Calculated properties

Tb2Os2Al (space group Immm)
functional: r2SCAN
rigidity modulus: 38 GPa
elastic modulus (E): 104 GPa

RbScS2 (space group P63/mmc)
functional: r2SCAN
mass per unit volume: 3.32 g/cc
formation energy with respect to competing phases: -44 meV atom⁻¹
cohesive energy: 4.67 eV per atom

trigonal CsCu₃O₂ (space group P-3m1)
functional: r²SCAN+U
mass per unit volume: 4.71 g/cc
formation energy with respect to competing phases: -25 meV atom⁻¹

hexagonal HfMnGe (space group P-62m)
functional: r2SCAN
rigidity modulus: 83 GPa
elastic modulus (E): 203 GPa

MnP-type NiSi (space group Pnma), (012) surface, no spin
functional: r2SCAN
E_vac − E_F: 4.7 eV
measured: NiSi (Pnma): work function 4.82 eV

monoclinic Li₂ZnF₄ (space group C2/m)
functional: r2SCAN
magnetic moment per atom: 0.0 μB/atom

triclinic LiBeBO₃ (space group P-1)
functional: PBE0
calculated energy gap: 8.9 eV

black phosphorus (P) (space group Cmce)
functional: r2SCAN
magnetic moment per atom: 0.0 μB/atom